DFT results

amorphous Si₃N₄ film surface with NH₂ and NH site densities of 4.3 and 4.3 nm⁻², respectively, reaction N-H* + Ru(EtCp)2 → N-Ru(EtCp)* + EtCpH (Ru(EtCp)2 = bis(ethylcyclopentadienyl)ruthenium) at a full inhibitor layer of 2,2,6,6-tetramethyl-3,5-heptanedione (enol) (bound by Hthd + NH2* → C11H19O2* + NH3; 1.7 per nm²), 10 Pa gas pressure, 1.16 nm² cell | transition-state theory on r2SCAN+rVV10 (remark: not checked against measurements; from a constrained structure, not a true saddle; its edge-sharing tetrahedra may be unusually reactive; one patch of a glass that a learned potential made; the final products' energy is unknown; the slab has a lower form; with estimated vibrations) | log10 of the net turnover frequency in s⁻¹ at 150 °C, neglecting competing reactions -90.5 | log10 of the net turnover frequency in s⁻¹ at 250 °C, neglecting competing reactions -73.5 | log10 of the net turnover frequency in s⁻¹ at 350 °C, neglecting competing reactions -61.9
ferroelectric orthorhombic HfO₂, Er substituting for Hf | r2SCAN with HSE06 band edges (remark: this method missed its lab check) | highest stable charge state 1 e | lowest charge state that is stable -1 e
bare amorphous Al2O3, reaction MoO2Cl2 → MoO2Cl* + Cl* at a full inhibitor layer of (dimethylamino)trimethylsilane (bound by SiMe3(NMe2) → SiC4H12N* + CH3*; 0.9 per nm²), 1.11 nm² cell, gas at 10 Pa | transition-state theory on optB88-vdW//r2SCAN+rVV10 (remark: not checked against measurements; one patch of a glass that a learned potential made; the product can fall back, so it assumes a further step that takes 1 s; with estimated vibrations) | log10 of the net turnover frequency in s⁻¹ at 250 °C, neglecting competing reactions -5.8 | log10 of the net turnover frequency in s⁻¹ at 400 °C, neglecting competing reactions -6.5 | log10 of the net turnover frequency in s⁻¹ at 550 °C, neglecting competing reactions -8.0
monoclinic (P21/c) ZrO2 with Ti on 9.38% of the cation sites, stress-free, one quasi-random Zr29Ti3O64 cell | DFT-HSE06 (remark: not checked against measurements) | theoretical energy band gap (counting any defect levels) 4.76 eV
Cu2O(100) with 5.6 bridging OH per nm² (a model of copper's native oxide) versus amorphous SiO2 with 4.1 OH per nm², initial uptake of tetrakis(dimethylamido)zirconium with no inhibitor, precursor at 10 Pa | transition-state theory on optB88-vdW//r2SCAN+rVV10 (no better than guessing on published processes) (remark: r2SCAN+rVV10 missed its lab check on sticking probabilities; first steps on ideal surfaces, not a film's selectivity; one patch of a glass that a learned potential made; the slab has a lower form; this approach missed its lab check on selectivity; uptake on SiO2 may be too high; uptake on oxidised Cu may be too high) | log10(rate on oxidised Cu / rate on SiO₂) at 150 °C 0.0 | log10(rate on oxidised Cu / rate on SiO₂) at 250 °C 0.0 | log10(rate on oxidised Cu / rate on SiO₂) at 350 °C 0.0
clean molybdenum (110) surface, reaction AlCl3 → AlCl2* + Cl* (dissociative adsorption), lateral cell area of 1.12 nm² | r2SCAN+rVV10 (remark: not checked against measurements; other bonds change too) | energy of the product relative to the separated reactants -3.89 eV
one Ir atom on free-standing pristine monolayer 1H-WSe2, at 2% biaxial tension, where it lands, in a periodic sheet of 81 atoms | r2SCAN+rVV10 | energy of the highest occupied state referenced to the atom-side vacuum level -4.97 eV | bottom empty electronic level, measured from the vacuum level on the side where the atom sits -4.57 eV
5-layer stack of BN in Ab Bc Ca Bc Cb stacking, site letters run upward through the stack, cations lowercase and anions uppercase | rev-vdW-DF2 (remark: not checked against measurements) | lattice parameter fixed to that of the isolated monolayer 2.509 angstrom | areal binding energy per interlayer interface 21.28 meV Å⁻² | potential step (top vacuum minus bottom vacuum) 137.0 mV | out-of-plane dipole moment per unit area P_2D (positive upward) 1.213 pC/m